Computed values

Calculations on a surface Ir atom (bonded to 9 Ir, and to Si of the adsorbate; 0.1 Å above the adsorbate-free surface's top heavy atom) beside reacted SiH3 (split into SiH (on Ir) and 2 × H (on Ir)) on pristine Ir(111) (surface coverage 0.98 nm⁻²) with PBEsol ΔSCF on r2SCAN+rVV10 geometries (remark: its lab check passed, but had no case like this; other products may be lower) yield a binding energy of the Ir 4f7/2 photoemission line (zero at the Fermi level, calibrated using one measured line) of 60.43 eV and a XPS chemical shift of Ir 4f7/2 from the substrate component of -0.38 eV.
Calculations on an In atom (neighbours O at 2.01, 2.08, 2.10 and 2.24 Å; nearest metal Zn at 3.12 Å; 2.66 Å from the defect) at an O vacancy (charge +2; the missing O was bonded to 1 In, 1 Ga and 2 Zn; nearest metals Ga at 2.0 Å, Zn at 2.1 Å, Zn at 2.6 Å, In at 2.7 Å and Zn at 3.2 Å) in a-In–Ga–Zn–O with cation ratio In:Ga:Zn = 1:1:4 with HSE06 on r2SCAN geometries (remark: such values missed their lab check, which had only other elements; a learned potential made the glass; includes a lasting rearrangement of the glass; the sign means little, as η is near 1) yield a ¹¹⁵In nuclear quadrupole coupling constant (C_Q) of -350 MHz and an asymmetry parameter of the nuclear quadrupole interaction of 0.97.
With r2SCAN+rVV10, we obtain for a surface O atom (bonded to 2 Zr, and to C of the adsorbate; level with the adsorbate-free surface's top heavy atom) beside intact adsorbed acetylacetone (enol) on clean monoclinic ZrO2(-111) slab (surface coverage 0.75 nm⁻²) (remark: at best metastable, as a reacted form is lower) a smallest bonded O–Zr distance of 2.09 Å, a maximum O–Zr bond length of 2.22 Å and an interatomic distance of the O-C bond (substrate to adsorbate) of 1.41 Å.
Calculations on an In atom (neighbours O at 2.10, 2.11, 2.15, 2.16, 2.29 and 2.41 Å; nearest metal In at 3.15 Å) in a-In–Ga–Zn–O with cation ratio In:Ga:Zn = 2:2:1 (defect-free, melt-quenched sample 8) with LAK ΔSCF on r2SCAN geometries (remark: not checked against measurements; a learned potential made the glass) yield an In 3d core-level binding energy shift relative to the In average in the defect-free film of -0.21 eV.
With scalar-relativistic CCSD(T), we obtain for an isolated pair of neutral Na and Cu atoms (lowest electronic state found, relative to the separate atoms) (remark: not checked against measurements) a pair potential V(r) at r = 0.15 Å of 10726.1 eV, a pair potential V(r) at r = 0.2 Å of 6122.2 eV, a pair potential V(r) at r = 0.25 Å of 3895.3 eV, a pair potential V(r) at r = 0.3 Å of 2578.6 eV, a pair potential V(r) at r = 0.35 Å of 1730.7 eV and a pair potential V(r) at r = 0.4 Å of 1197.6 eV.
With rev-vdW-DF2, we obtain for an ordered monolayer of the alkene C13H24 (Si-H* + R-CH=CH2 → Si-CH2CH2R*, R = undec-10-enyl) on dimerized Si(100)-(2×1) with each dimer atom's dangling bond saturated by one H (molecules packed at 3.38 per nm², 2 to a cell) (remark: this kind of calculation missed its lab check) a SAM thickness (uncoated surface's top atom to molecules' top atom, H atoms excluded) of 10.2 Å.
With ωB97M-V/C-PCM//B3LYP-D4, we obtain for the aqueous-phase oxidation of InCl2(H2O)-NH2 (a model cluster for InN) with Br2 at the In-N bond (3 further explicit waters, etchant at 1 mol/L) (remark: this method missed its lab check; includes the metal's uptake of water; the metal may hold too few waters) a relative Gibbs energy of the pre-reactive complex (25 °C, separated reactants as zero) of 6.3 kJ mol⁻¹ and a ΔGPC relative to isolated reactants (T = 25 °C) of -38.2 kJ mol⁻¹.
Calculations on one Ne atom in FSG dielectric (SiOF) with [F] = 7 at.% (Si36F8O68) (closest guest–host pair Ne···F at 2.61 Å, in one cell's bottleneck centred 2.44 Å from the nearest atom of the glass without the guest) with transition-state theory on r2SCAN+rVV10 (remark: not checked against measurements; the glass is a bond-switching model; the top is approximate, as no saddle converged; uncertain by an order of magnitude or more; a real film may be far more permeable) yield a common logarithm of that cell's permeation coefficient in mol/(m s Pa) for a dilute gas at 25 °C of -12.9, a common logarithm of that cell's permeation coefficient in mol/(m s Pa) for a dilute gas at 200 °C of -13.0, a common logarithm of that cell's permeation coefficient in mol/(m s Pa) for a dilute gas at 400 °C of -13.0 and a common logarithm of that cell's permeation coefficient in mol/(m s Pa) for a dilute gas at 900 °C of -13.0.
With r2SCAN+rVV10, we obtain for tetragonal (P42/nmc) ZrO2 with Al on 6.25% of the cation sites, Y on 6.25% of the cation sites and compensating vacancies on 3.12% of the O sites (stress-free, one quasi-random Zr28Al2Y2O62 cell) (remark: not checked against measurements) a BH of 189 GPa and a Hill average of the shear modulus, μH of 72 GPa.
Calculations on B–O bond cleavage in BF2-OSi(OH)3 (a borosilicate glass cluster model) by HF in aqueous solution (3 extra explicit H2O, [etchant] = 1 M, associative pathway) with DLPNO-CCSD(T)/CBS//B3LYP-D4 plus ωB97M-V/SMD solvation (remark: this method missed its lab check) yield a relative Gibbs energy of the pre-reactive complex (25 °C, separated reactants as zero) of 15.4 kJ mol⁻¹, a ΔG(separated reactants → intermediate adduct) at 25 °C of -39.0 kJ mol⁻¹ and a ΔGPC relative to isolated reactants (T = 25 °C) of -31.3 kJ mol⁻¹.
Calculations on the reaction MoH* → Mo* + H* on Si-terminated tetragonal MoSi2(112) with RPBE//rev-vdW-DF2 (remark: this method puts whole depositions too far uphill) yield an energy of reaction with all species adsorbed separately of -0.16 eV.
With PBEsol ΔSCF on r2SCAN+rVV10 geometries, we obtain for a C atom (bonded to H and 2 N, and to W of the surface) of intact adsorbed imidazole on pristine W(110) (surface coverage 0.88 nm⁻²) (remark: its lab check passed, but had no case like this) a binding energy of the C 1s photoemission line (zero at the Fermi level, calibrated using one measured line) of 285.38 eV.
With GGA-PBEsol, we obtain for interstitial B in a TiN(001)/a-HfO2/TiN(001) stack with an excess of 5.2 O per nm² (distance to the outermost electrode plane 2.4 Å, interface 1, sheet density 8.6×10¹³ cm⁻²) (remark: one site in one model; includes a wider rearrangement of the stack; not checked against measurements) a formation energy at the electrode's Fermi level (against α-rhombohedral B) of -2.04 eV.
With RPBE + dilute-defect thermodynamics, we obtain for a silicon vacancy defect (VSi) in pentamolybdenum trisilicide (Mo5Si3) (I4/mcm) (Si site with multiplicity 4 and Wyckoff letter a) (remark: not checked against measurements) an E_f,eff (low T, stoichiometric composition) of 1.37 eV.
With RPBE//rev-vdW-DF2, we obtain for the reaction Al(CH3CH(CH2)CH3)3* → Al(CH3CH(CH2)CH3)2* + CH3CH(CH2)CH3* on Al-terminated θ-CuAl2(001) precovered with 1.6 dmap per nm² (1.83 nm² cell, dmap: 1-dimethylamino-2-propoxide) (remark: the surface itself rearranges; the layer rearranges into a higher form than its reference, and a lower one may exist) an energy of the activated complex relative to the reactant in the gas phase of 2.01 eV.
Calculations on the overall ALD reaction Mo(CH2CHCH2)4(g) + 12 HCOOH(g) → Mo(s) + 24 CO(g) + 22 H2(g) with rev-vdW-DF2 (remark: this method missed its lab check, putting depositions too far uphill) yield a ΔE_rxn (electronic) of 29.00 eV, a ΔrG at 200 °C, pi = 1 bar for every gas of 1.53 eV, a ΔrG at 300 °C, pi = 1 bar for every gas of -3.03 eV and a ΔrG at 400 °C, pi = 1 bar for every gas of -7.63 eV.